First-principles data

- antipolar orthorhombic (Pbca) ZrO2 with Y on 6.25% of the cation sites, Ce on 3.12% of the cation sites and compensating vacancies on 1.56% of the O sites, stress-free, one quasi-random Zr29Y2CeO63 cell: r2SCAN+rVV10 CN_eff(O) 3.4, mean O bond length 2.153 Å
- Al- and Ta-codoped o-ZrO2 (Pca2₁), Al at 6.25% and Ta at 6.25% of the cation sublattice, (001) film at 0% biaxial strain, one quasi-random Zr28Al2Ta2O64 cell: r2SCAN+rVV10 CN_eff(O) 3.3, mean O bond length 2.115 Å
- Gd- and Nb-codoped o-ZrO2 (Pca2₁), Gd at 3.12% and Nb at 3.12% of the cation sublattice, stress-free, one quasi-random Zr30GdNbO64 cell: r2SCAN+rVV10 CN_eff(O) 3.4, mean O bond length 2.143 Å
- polar orthorhombic (Pca21) HfO2 with La on 6.25% of the cation sites, Al on 6.25% of the cation sites and compensating vacancies on 3.12% of the O sites, stress-free, one quasi-random Hf28La2Al2O62 cell: r2SCAN+rVV10 (remark: the polar phase is strongly distorted) CN_eff(O) 3.2, mean O bond length 2.108 Å
- tetragonal (P42/nmc) Hf0.5Zr0.5O2 with Ga on 12.5% of the cation sites and compensating vacancies on 3.12% of the O sites, clamped to the polar phase's (001) plane at +2% biaxial strain, in its own lowest orientation, one quasi-random Hf14Zr14Ga4O62 cell: r2SCAN+rVV10 (remark: the tetragonal cell is distorted, and is tetragonal only on average) CN_eff(O) 3.0, mean O bond length 2.096 Å
- P21/c monoclinic phase of Hf0.5Zr0.5O2 with Ti dopants occupying 6.25% of cation sites, clamped to the polar phase's (001) plane at -2% biaxial strain, in its own lowest orientation, one quasi-random Hf15Zr15Ti2O64 cell: r2SCAN+rVV10 CN_eff(O) 3.4, mean O bond length 2.106 Å
- antipolar Pbca phase of HfO2 with Y and Ta substituted on 3.12% and 3.12% of the cation sites, respectively, stress-free, one quasi-random Hf30YTaO64 cell: r2SCAN+rVV10 CN_eff(O) 3.4, mean O bond length 2.131 Å
- tetragonal (P42/nmc) Hf0.5Zr0.5O2 with Ca on 3.12% of the cation sites and compensating vacancies on 1.56% of the O sites, clamped to the polar phase's (111) plane at -2% biaxial strain, in its own lowest orientation, one quasi-random Zr16Hf15CaO63 cell: r2SCAN+rVV10 (remark: the tetragonal cell is distorted, and is tetragonal only on average) CN_eff(O) 3.4, mean O bond length 2.140 Å
- antipolar Pbca phase of ZrO2 with Gd and Nb substituted on 6.25% and 6.25% of the cation sites, respectively, stress-free, one quasi-random Zr28Gd2Nb2O64 cell: r2SCAN+rVV10 CN_eff(O) 3.4, mean O bond length 2.145 Å
- tetragonal Hf0.5Zr0.5O2 in P42/nmc with Sn at 6.25% of the cation sites and uncompensated O vacancies at 1.56% of the O sites, stress-free, one quasi-random Hf15Zr15Sn2O63 cell: r2SCAN+rVV10 CN_eff(O) 3.2, mean O bond length 2.136 Å
- monoclinic ZrO2, space group P21/c, with Sc on 3.12% and Nb on 3.12% of cation sites, stress-free, one quasi-random Zr30ScNbO64 cell: r2SCAN+rVV10 CN_eff(O) 3.4, mean O bond length 2.138 Å
- Zn-doped antipolar orthorhombic Pbca Hf0.5Zr0.5O2 with 3.12% Zn on the cation sites and 1.56% charge-compensating O vacancies on the O sites, stress-free, one quasi-random Zr16Hf15ZnO63 cell: r2SCAN+rVV10 CN_eff(O) 3.4, mean O bond length 2.136 Å
- tetragonal P42/nmc ZrO2 with Sc and Ta substituting 6.25% and 6.25% of the cations, respectively, stress-free, one quasi-random Zr28Sc2Ta2O64 cell: r2SCAN+rVV10 CN_eff(O) 3.2, mean O bond length 2.138 Å
- tetragonal (P42/nmc) HfO2 with Y on 12.5% of the cation sites and Ta on 12.5% of the cation sites, stress-free, one quasi-random Hf24Y4Ta4O64 cell: r2SCAN+rVV10 (remark: the tetragonal cell is distorted, and is tetragonal only on average) CN_eff(O) 3.2, mean O bond length 2.130 Å
- dual cation-doped m-ZrO2 (P21/c) with Y on 6.25% and Ge on 3.12% of cation sites and charge-compensating vacancies on 1.56% of O sites, stress-free, one quasi-random Zr29Y2GeO63 cell: r2SCAN+rVV10 CN_eff(O) 3.3, mean O bond length 2.129 Å
- Sr-doped monoclinic Hf0.5Zr0.5O2 (P21/c) with Sr on 3.12% of cation sites and charge-compensating vacancies on 1.56% of O sites, clamped to the polar phase's (111) plane at +1% biaxial strain, in its own lowest orientation, one quasi-random Zr16Hf15SrO63 cell: r2SCAN+rVV10 CN_eff(O) 3.3, mean O bond length 2.123 Å
- P21/c monoclinic phase of Hf0.5Zr0.5O2 with Ce dopants occupying 6.25% of cation sites, clamped to the polar phase's (001) plane at -1% biaxial strain, in its own lowest orientation, one quasi-random Hf15Zr15Ce2O64 cell: r2SCAN+rVV10 CN_eff(O) 3.4, mean O bond length 2.132 Å
- tetragonal (P42/nmc) Hf0.5Zr0.5O2:Al with Al at a cation-site fraction of 6.25% and compensating V_O at an O-site fraction of 1.56%, clamped to the polar phase's (001) plane at +1% biaxial strain, in its own lowest orientation, one quasi-random Hf15Zr15Al2O63 cell: r2SCAN+rVV10 (remark: the tetragonal cell is distorted, and is tetragonal only on average) CN_eff(O) 3.1, mean O bond length 2.102 Å
- tetragonal (P42/nmc) Hf0.5Zr0.5O2 with Ga on 6.25% of the cation sites and compensating vacancies on 1.56% of the O sites, clamped to the polar phase's (111) plane at -2% biaxial strain, in its own lowest orientation, one quasi-random Hf15Zr15Ga2O63 cell: r2SCAN+rVV10 (remark: the tetragonal cell is distorted, and is tetragonal only on average) CN_eff(O) 3.2, mean O bond length 2.116 Å
- monoclinic P21/c phase of Hf0.5Zr0.5O2 with 6.25 cat.% Sc, a compensating O-vacancy site fraction of 1.56% and an uncompensated one of 3.12%, stress-free, one quasi-random Hf15Zr15Sc2O61 cell: r2SCAN+rVV10 CN_eff(O) 3.4, mean O bond length 2.128 Å
- rocksalt Al0.75Sc0.25N with O on 12.5% of the anion sites and compensating vacancies on 4.17% of the cation sites, stress-free, one quasi-random Al34Sc12N42O6 cell: r2SCAN+rVV10 CN_eff(O) 4.5, mean O bond length 2.037 Å
- B-doped monoclinic Hf0.5Zr0.5O2 (P21/c) with B on 12.5% of cation sites and charge-compensating vacancies on 3.12% of O sites, stress-free, one quasi-random Hf14Zr14B4O62 cell: r2SCAN+rVV10 CN_eff(O) 2.9, mean O bond length 1.977 Å
- polar Pca2₁ phase of Hf0.5Zr0.5O2 with 6.25 cat.% Gd and compensating vacancies on 1.56% of O sites, (001) film at -3% biaxial strain, one quasi-random Hf15Zr15Gd2O63 cell: r2SCAN+rVV10 CN_eff(O) 3.4, mean O bond length 2.116 Å
- P42/nmc tetragonal Hf0.5Zr0.5O2 containing 9.38% titanium on the metal sites, stress-free, one quasi-random Zr15Hf14Ti3O64 cell: r2SCAN+rVV10 CN_eff(O) 3.1, mean O bond length 2.106 Å